Computed values

- Pd8Cu2In (C2/m): PBEsol mean atomic volume 14.4 Å³ per atom
- RuPtAl4 (R-3m), neutral ruthenium-on-aluminum antisite defect (10-fold site), calculated in a cell of 24 atoms: LDA near-Fermi-level density of states (DOS, window half-width ≈ 0.4 eV) 0.565 states/eV per atom
- BaSr2Zn, (110) film, about 8 Å thick (on the ordered crystal's own axes): PBEsol near-Fermi-level density of states (DOS, window half-width ≈ 0.2 eV) 1.208 states/eV per atom
- Mg3RhPt2 (P-3m1), (10-10) surface, 7.6 Å thin film: r²SCAN near-Fermi-level density of states (DOS, window half-width ≈ 0.2 eV) 0.432 states/eV per atom
- AgCd2GaS4 (I-42m), (100) surface, 11.5 Å thin film: PBEsol surface formation energy 0.67 J m⁻²
- orthorhombic gersdorffite (nickel arsenide sulfide), (010) surface, 11.2 Å thin film: PBEsol+DMFT maximum long-time d-shell magnetic moment in the paramagnetic phase 0.198 μB, max. instantaneous d moment 1.063 μB, effective mass enhancement 1.349
- NaLiZnSe2 (C2/m): r2SCAN+D3(BJ)-ATM mean atomic volume 21.6 Å³ per atom
- TiPt2Cu (P4/mmm), (110) surface, 4.6 Å thin film: r²SCAN near-Fermi-level density of states (DOS, window half-width ≈ 0.2 eV) 0.384 states/eV per atom
- Sr3Au2Sn (P4/mmm): r²SCAN mean atomic volume 29.3 Å³ per atom
- V4MnAl (P4/mmm): PET-OMat-S (machine-learned potential) B_0 172 GPa
- Cs2Ca2H2Cl3F (Fmmm): HSE06 calculated energy gap 4.62 eV
- In3GaSe3S (Pmc2_1), atomically thin sheet, 2-layer-thick film: HISS calculated energy gap 2.33 eV
- TaW2S6 (Cm), neutral vacant sulfur site (site 2 of 6), 27-site supercell, all Δμ = 0 relative to the elemental phases: rVV10 defect formation energy 3.21 eV
- Rb2AuCl (R-3m), selenium-on-chlorine substitution, site fraction 1/7: PBEsol net spin magnetic moment per cell 0.997 μB
- YCuS2 (P2_12_12_1), (001) surface, 6.2 Å thin film: r²SCAN surface formation energy 0.56 J m⁻²
- WIr2Al (P4/mmm), (110) surface, 4.0 Å thin film: r²SCAN calculated energy gap 0.00 eV